Computed values

crystal  space group  system  functional  remark  result
trigonal In4Se3S  No. 156  zinc at the indium position (Zn(In)) (site 3 of 4), 1 in every 16 substituted  PBEsol+D3(BJ)  -  calculated E_gap (HOMO-LUMO) 0.000 eV
tetragonal TaNbCo6  No. 123  copper at the cobalt position (Cu(Co)) (next to 8 Co and 4 Ta), x_Cu = 16.7%  DFT (PBEsol)  doubtful  near-EF spin polarization -16.04 %
RuNi  R-3m  -  r2SCAN meta-GGA  -  D(E) averaged from about 0.4 eV below to about 0.4 eV above EF 1.302 states/eV per atom
Ga2PAs  P3m1  (11-20) surface, 7.8 Å film  DFT (PBEsol)  -  avg. NN distance rNN 2.348 Å; film thickness t from the outermost nuclear positions 6.489 Å; minimum atomic pair distance r_min 2.300 Å
PbSn4Se5  I4/mmm  (110) surface, 12.0 Å film  r2SCAN meta-GGA  -  IP 4.2 eV
ZrRuP  Pnma  (001) surface, 3.6 Å film  r2SCAN+rVV10  -  surface formation energy 2.4 J m⁻²
Mg2CdZnO4  P4/mmm  neutral F interstitial, 32-atom cell  PBE+D3(BJ)  doubtful  net magnetic moment of the simulation cell (spin only) 0.333 μ_B; highest spin moment of any atom 0.121 μ_B
rhombohedral LiAc4HgGe2  No. 166  magnesium at the mercury position (Mg(Hg)), 1 in every 4 substituted  r2SCAN meta-GGA  -  D(E) averaged from about 0.4 eV below to about 0.4 eV above EF 0.799 states/eV per atom
hexagonal Cs2Mg2Br3I3  No. 187  copper at the magnesium position (Cu(Mg)), 1 in every 6 substituted  DFT-LDA  -  net magnetic moment of the simulation cell (spin only) 1 μ_B; highest spin moment of any atom 0.324 μ_B
monoclinic Pb2Si3Ge5  No. 5  -  DFT (PBEsol)  -  formation energy 0.2 eV/atom
NiGaS2BrCl  -  isolated sheet  r2SCAN meta-GGA  -  net magnetic moment μ 0.0 μ_B/atom
NiAs-type NiBi (10-10) surface  No. 194  14.2 Å slab  DFT (PBEsol)  -  surface formation energy 0.9 J m⁻²
NiCuAl  -  (110) thin film, thickness ≈ 12 Å, Ga substituted for the outermost Al  r2SCAN meta-GGA  -  D(E) averaged from about 0.2 eV below to about 0.2 eV above EF 0.453 states/eV per atom
PtCoO2  R-3m  -  SevenNet-0 (machine-learned potential)  -  average volume per atom 11 Å^3/atom
beta-Ga2O3 (100) surface  -  17.9 Å slab  DFT (PBEsol)  -  avg. NN distance rNN 1.867 Å; film thickness t from the outermost nuclear positions 16.04 Å; minimum atomic pair distance r_min 1.829 Å
tetragonal PbCaTi2O6  No. 121  -  DFT (PBE)  -  average volume per atom 12 Å^3/atom
Fe3Si  Fm-3m  (110) surface, 7.9 Å film  DFT (PBEsol)  -  net magnetic moment μ 1.4 μ_B/atom
L10 NiCu  P4/mmm  (101) surface, 8.0 Å film  DFT-LDA  doubtful  D(E) averaged from about 0.2 eV below to about 0.2 eV above EF 1.216 states/eV per atom
HfZrI8  P2  -  PBE+D3(BJ)  -  formation energy -1.2 eV/atom
C15 YIr2  -  neutral yttrium-site vacancy (V(Y)), supercell of 24 atoms, under iridium-rich conditions  DFT (PBEsol)  -  defect formation enthalpy ΔHf 1.5 eV
wurtzite AlP  -  neutral phosphorus-site vacancy (V(P)), 36-atom supercell  DFT (PBE)  doubtful  net magnetic moment of the simulation cell (spin only) 0.258 μ_B; highest spin moment of any atom 0.013 μ_B
MgV2O6  C2/m  -  DFT (PBE)  -  average volume per atom 14 Å^3/atom
SiCO4  Cc  (010) surface, 7.8 Å film  PBE+D3  doubtful: it includes the strain energy of another functional's geometry  surface formation energy -0.1 J m⁻²
rhombohedral Hf2N2ClBr  No. 160  isolated sheet, 1-layer-thick film  r2SCAN+rVV10  doubtful  IP 6.6 eV
tetragonal TiRuO4  No. 113  -  DFT-LDA  -  D(E) averaged from about 0.4 eV below to about 0.4 eV above EF 0.526 states/eV per atom
trigonal NiAgIn  No. 156  -  r2SCAN meta-GGA  -  calculated electronic band gap 0.0 eV
orthorhombic GeTiO4 (100) surface  No. 65  6.5 Å slab  PET-OMAD-S (machine-learned potential)  -  surface formation energy 0.5 J m⁻²
alpha-Si3N4  -  neutral silicon-site vacancy (V(Si)) (site 2 of 2), 28-atom supercell  DFT (PBEsol)  -  net magnetic moment of the simulation cell (spin only) 4 μ_B; highest spin moment of any atom 0.577 μ_B
rhombohedral In4NP2As  No. 160  -  DFT-LDA  -  calculated electronic band gap 0.0 eV
pyrite-type CdS2 (001) surface  No. 205  6.3 Å slab  DFT (PBE)  -  IP 5.1 eV
wurtzite MgS  P63mc  neutral Mg interstitial, under +1.6% of biaxial strain in the (0001) plane, 36-atom cell, S-rich  MACE-MPA-0 (machine-learned potential)  -  defect formation enthalpy ΔHf 4.5 eV
rhombohedral MgGeBr6  No. 146  isolated sheet, 1-layer-thick film  PBEsol+D3(BJ)  -  electron affinity 5.4 eV